{"compound": "Ibam Ba2ZnSb2(110) on R-3m YOF(01-12)", "method": "r2SCAN+rVV10 with HSE06 band edges", "valence-band offset (Ba2ZnSb2 minus YOF) [eV]": 5.24, "conduction-band offset (Ba2ZnSb2 minus YOF) [eV]": -0.805}
{"compound": "Fm-3m TiC(100) on Pm-3m SrTiO3(100)", "method": "r2SCAN+rVV10", "remark": "this method failed a lab check: work of separation", "ideal work of separation [J m⁻²]": 1.20}
{"compound": "α-Zn2SiO4 (21-31) on a rhombohedral Bi2GeTe4 (0001) substrate", "method": "r2SCAN+rVV10 with HSE06 band edges", "valence-band offset (Zn2SiO4 minus Bi2GeTe4) [eV]": -2.18, "conduction-band offset (Zn2SiO4 minus Bi2GeTe4) [eV]": 2.33}
{"compound": "AlAsP (P content 31.25%)/GaAs heterostructure on GaAs(001)", "method": "HSE06 + spin-orbit coupling", "conduction-band offset (GaAs minus AlAs0.6875P0.3125) [eV]": 0.0624, "valence-band offset (AlAs0.6875P0.3125 minus GaAs) [eV]": -0.688, "calculated E_g(AlAs0.6875P0.3125) [eV]": 1.93, "calculated E_g(GaAs) [eV]": 1.30}
{"compound": "SiGe (Ge content 12.5%)/SiSn (Sn content 9.375%) heterostructure on Si0.75Ge0.25(110)", "method": "HSE06 + spin-orbit coupling", "valence-band offset (Si0.875Ge0.125 minus Si0.90625Sn0.09375) [eV]": -0.224, "calculated E_g(Si0.875Ge0.125) [eV]": 1.05}
{"compound": "LaGa0.75Sc0.25O3/K0.5Ag0.5Nb0.75Sb0.25O3 heterostructure on LaGaO3(001)", "method": "a dielectric-dependent hybrid + spin-orbit coupling", "remark": "this method failed a lab check: barrier for electrons", "conduction-band offset (K0.5Ag0.5Nb0.75Sb0.25O3 minus LaGa0.75Sc0.25O3) [eV]": -3.43}
{"compound": "tetragonal AgAuF4 (112) on a monoclinic PbTi3O7 (001) substrate", "method": "r2SCAN+rVV10 with HSE06 band edges", "valence-band offset (AgAuF4 minus PbTi3O7) [eV]": -0.872, "conduction-band offset (AgAuF4 minus PbTi3O7) [eV]": -1.86}
{"compound": "fcc Cu (111)/TiO2 (110) (P42/mnm), coincidence cell 4", "method": "r2SCAN+rVV10", "shortest distance across the interface [Å]": 2.03, "potential step due to the interface dipole [eV]": -0.177}
{"compound": "Pm2YSi2", "space_group": "P4/mbm", "system": "compare: mixture", "method": "LDA", "remark": "4f levels left out", "LDA equilibrium volume [A^3/atom]": 23.60, "LDA formation energy [eV atom⁻¹]": -0.740}
{"compound": "hexagonal Ru (0001) contact on rhombohedral NaNO3 (0001), coincidence cell 2", "method": "r2SCAN+rVV10 with HSE06 band edges", "remark": "this method failed a lab check: a barrier's change between two metals on one substrate", "electron Schottky barrier [eV]": 1.54, "hole Schottky barrier [eV]": 3.59}
{"compound": "SrP3", "space_group": "C2/m", "method": "r2SCAN+rVV10", "shear modulus μ [GPa]": 32, "elastic modulus [GPa]": 80}
{"compound": "ε-GaSe (0001)/hexagonal MoSe2 (0001)", "method": "r2SCAN+rVV10", "ideal work of separation [J m⁻²]": 0.255, "shortest distance across the interface [Å]": 3.66, "potential step due to the interface dipole [eV]": -0.0339}
{"compound": "trigonal CaZn2As2 (10-11) on a cubic BaSnO3 (110) substrate", "method": "r2SCAN+rVV10 with HSE06 band edges", "valence-band offset (CaZn2As2 minus BaSnO3) [eV]": 3.18, "conduction-band offset (CaZn2As2 minus BaSnO3) [eV]": 1.81}
{"compound": "InAlN (In content 25%)/AlN heterostructure on Al0.0625Ga0.9375N(0001)", "method": "HSE06 + spin-orbit coupling", "conduction-band offset (AlN minus In0.25Al0.75N) [eV]": 1.26, "calculated E_g(In0.25Al0.75N) [eV]": 3.57, "calculated E_g(AlN) [eV]": 5.11}
{"compound": "orthorhombic Au2O3 (110)/tetragonal BaSrTi2O6 (110) [perovskite (100)]", "method": "r2SCAN+rVV10", "ideal work of separation [J m⁻²]": 1.32, "shortest distance across the interface [Å]": 2.00, "potential step due to the interface dipole [eV]": 5.04}
{"compound": "hexagonal Pd2Si (11-21)/trigonal GeO2 (10-10)", "method": "r2SCAN+rVV10", "shortest distance across the interface [Å]": 1.67}
{"compound": "Ba3Sb2O8", "space_group": "R-3m", "method": "r2SCAN", "formation energy per atom [eV atom⁻¹]": -2.33}
{"compound": "Fm-3m NaCl(110) on Pnma LaGaO3(100)", "method": "r2SCAN+rVV10 with HSE06 band edges", "valence-band offset (NaCl minus LaGaO3) [eV]": -0.396, "conduction-band offset (NaCl minus LaGaO3) [eV]": 0.786}
{"compound": "rhombohedral Al2O3 (0001)/cubic Na2Se (111)", "method": "r2SCAN+rVV10", "ideal work of separation [J m⁻²]": 1.81, "shortest distance across the interface [Å]": 2.32, "potential step due to the interface dipole [eV]": 2.46}
{"compound": "Pnnm Pd2B(110) on P21/c PrCuS2(001)", "method": "r2SCAN+rVV10", "shortest distance across the interface [Å]": 1.92, "potential step due to the interface dipole [eV]": -0.0923}
{"compound": "cubic CaS (100) on a hexagonal Na3P (10-11) substrate", "method": "r2SCAN+rVV10 with HSE06 band edges", "valence-band offset (CaS minus Na3P) [eV]": -1.50, "conduction-band offset (CaS minus Na3P) [eV]": 0.734}
{"compound": "MgTaN2", "space_group": "P63/mmc", "method": "r2SCAN", "shear modulus μ [GPa]": 167, "elastic modulus [GPa]": 408}
{"compound": "CH/Bi2Se3 vdW heterojunction", "method": "HSE06 with r2SCAN's spin-orbit shift", "remark": "unreliable, as it has next to no gap", "calculated E_g(Bi2Se3) [eV]": 0.915, "calculated E_g(CH) [eV]": 4.32}
{"compound": "Pm-3m SrMg(110) on F-43m ZrCoBi(110)", "method": "r2SCAN+rVV10", "shortest distance across the interface [Å]": 3.01, "potential step due to the interface dipole [eV]": -0.882}
{"compound": "Im-3 IrP3(100) on I-4 Cu2ZnSnS4(001)", "method": "r2SCAN+rVV10", "ideal work of separation [J m⁻²]": 1.37, "shortest distance across the interface [Å]": 2.13, "potential step due to the interface dipole [eV]": 0.983}
{"compound": "fcc Pt (110)/half-Heusler LiZnN (110)", "method": "r2SCAN+rVV10", "remark": "this method failed a lab check: work of separation", "ideal work of separation [J m⁻²]": 2.69}
{"compound": "anti-ThCr2Si2-type La2BiO2 (101)/tetragonal Co2B (110)", "method": "r2SCAN+rVV10", "ideal work of separation [J m⁻²]": 2.44, "shortest distance across the interface [Å]": 2.10, "junction contact potential [eV]": -1.38}
{"compound": "PtTeSe/Mo0.25W0.75Te2 vdW heterojunction", "method": "HSE06 with r2SCAN's spin-orbit shift", "calculated E_g(Mo0.25W0.75Te2) [eV]": 1.22, "calculated E_g(PtTeSe) [eV]": 1.13}
{"compound": "Sb2Te3/SnSe2 vdW heterojunction", "method": "r2SCAN+rVV10 with HSE06 band edges", "remark": "unreliable, as it has next to no gap", "conduction-band offset (Sb2Te3 minus SnSe2) [eV]": 0.429}
{"compound": "LiCl (110) (rock salt type) with a Cd (0001) overlayer", "method": "r2SCAN+rVV10", "equilibrium interfacial distance d_0 [Å]": 3.22}
{"compound": "Immm CsO(011) on Pmc21 AlInN2(100) [wurtzite (11-20)]", "method": "r2SCAN+rVV10 with HSE06 band edges", "valence-band offset (CsO minus AlInN2) [eV]": 1.13, "conduction-band offset (CsO minus AlInN2) [eV]": 1.84}
{"compound": "P42/mnm GeO2(110) on Imma BaPbO3(100)", "method": "r2SCAN+rVV10 with HSE06 band edges", "valence-band offset (GeO2 minus BaPbO3) [eV]": -0.627, "conduction-band offset (GeO2 minus BaPbO3) [eV]": 2.60}